First-principles data

We ran DFT (LDA) on a 2D form of Ge₆SnTe₈ in No. 148 (number of layers: 1) and found that its VBM depth below vacuum is 5.26 eV.
When a neutral Al-on-B antisite defect (site 2 of 2) in AlB₄N₅ in No. 44 (cell size N_atoms = 50) is calculated with r2SCAN+rVV10 (remark: doubtful: the cell isn't fully relaxed), the computed largest spacing between adjacent energy levels near the Fermi level is 3.837 eV and the computed highest occupied to lowest unoccupied eigenvalue gap is 3.837 eV.
When a neutral In vacancy (site 3 of 4) in Au3Ag5In4 in P3m1 (48-atom cell) is calculated with r2SCAN+D3(BJ)-ATM, the DOS near EF (about ±0.4 eV) is 0.280 states/eV per atom.
We ran r2SCAN+SOC on TiHf₆N₇ in No. 166 and found that its DOS near EF (about ±0.4 eV) is 0.313 states/eV per atom.
When Mg-site Ag in In₅NiMg in No. 123 (sublattice concentration 1/4) is calculated with MS-B86bl, the DOS near EF (about ±0.4 eV) is 0.433 states/eV per atom.
When InZr₂Mg in No. 139 is calculated with PET-OMat-S (machine-learned potential) (remark: without LO-TO splitting), the highest optical phonon frequency at Γ is 261 1/cm.
We ran DFT (r2SCAN) on Pd-site Li in PdNb₂ in No. 129 (sublattice concentration 1/8) and found that its substitutional energy is 1.06 eV.
We ran PET-OMat-S (machine-learned potential) on Cu-site Ag in Al₆Cu in No. 139 (sublattice concentration 1/5) and found that its substitutional energy is 0.50 eV.
We ran DFT (r2SCAN) on a neutral O interstitial in In₂Sc₂S in No. 166 (cell size N_atoms = 35) and found that its greatest distance moved by any host atom is 0.550 angstrom.
When S-site O in HfCuNS in No. 166 (sublattice concentration 1/8) is calculated with hybrid DFT (HSE06), the substitutional energy is -0.57 eV.
We ran DFT (PBEsol) on a neutral Cd vacancy defect (site 1 of 3) in AlInCd₃O₆ in No. 160 (cell size N_atoms = 33) and found that its total spin moment per cell is 2 Bohr magnetons and its maximum local spin moment is 0.419 Bohr magnetons.
When a neutral Te vacancy defect (site 2 of 2) in a sheet of Pt₃Se₄Te₂ (pure-element reservoirs, 27-atom supercell) is calculated with DFT (LDA) (remark: doubtful: it includes the strain energy of another functional's geometry), the defect formation energy is 2.12 eV.
When the (100) surface of Au4CuGa in Cmmm (8.3 Å film) is calculated with hybrid DFT (HSE06), the DOS near EF (about ±0.2 eV) is 0.246 states/eV per atom.
We ran DFT (PBEsol) on La₆SbBi₅ in No. 12 and found that its lattice parameter a is 8.007 angstrom, its b-axis length is 13.86 angstrom, its c lattice constant is 8.006 angstrom, its crystal density is 7.928 g/cm3, its average nearest-neighbor distance is 3.253 angstrom and its conventional unit-cell parameter β is 109.4 deg.
We ran BLYP on Ni₂YMgSi₂ in No. 164 (remark: doubtful: it includes the strain energy of another functional's geometry) and found that its E_form is -0.57 eV/atom.
We ran DFT (LDA) on the (010) facet of YS₂ (yttrium disulfide) in No. 12 (4.3 Å thin film) (remark: doubtful: it includes the strain energy of another functional's geometry) and found that its E_surf is 0.84 J m⁻².